Simulation summary

Formula  System  Functional  Remark  Result
silicon  (Zn(Si)–S(Si)) defect complex, most stable geometry for each charge state  HSE06  a charge isn't stable at this strain  charge transition level ε(+1/0) relative to the VBM at +2% biaxial strain in the (001) plane, most favorable defect orientation -0.045 eV
reaction Cu(dmap)2* → Cu(CH3N(CH3)CH2C(CH3)O)(dmap)* + H* on Al-terminated θ-CuAl2(001) precovered with 16.4 H per nm²  1.83 nm² cell, dmap: 1-dimethylamino-2-propoxide  RPBE//rev-vdW-DF2  the saddle has no imaginary mode on a rigid slab; the surface itself rearranges; the layer rearranges into a higher form than its reference, and a lower one may exist; may include a further rebuilding of the surface; the clean surface was searched harder than the layer  change in transition-state energy from the clean surface, with both energies relative to the gas 2.73 eV